HSE06 predicts that Al2AsIn2P3 (No. 160) (-1.5% isotropic strain within the (0001) plane) has a calculated minimum direct energy gap of 1.608 eV, a strain energy of 5.469 meV per atom and a mean biaxial stress (tension positive) of -2.521 GPa.
r2SCAN+D3(BJ)+SOC predicts that ZrPt2 (I4/mmm) has a ΔE_f of -1.04 eV/atom.
r2SCAN+D3(BJ) gives Mg2GeO4 (Imma) an electron effective mass of 0.38 m_0.
PBEsol predicts that SrCa5P3At3 (Cm) (at 6 GPa) has an ε(0) of 11.5.
LDA predicts that Cr3Si-type Mo3Sn has a ΔE_f of 0.01 eV/atom.
PBEsol gives Cu3Mg2Sc2Zn (No. 115) a ρ(300 K) of 18.4 μΩ cm.
r2SCAN+SOC predicts that Al3AsGaSb3 (No. 156) has an average volume per atom of 27.8 A^3/atom.
r²SCAN gives AsBGa2InP3 (No. 8) a hole conductivity effective mass (directional harmonic mean) of 0.209 m_0, a maximum zone-centre vibrational frequency of the computational cell of 619.5 cm^-1 and a ΔH_mix relative to InGa2BAs4 (Cm) and InGa2BP4 (Cm) of 32.86 meV per atom.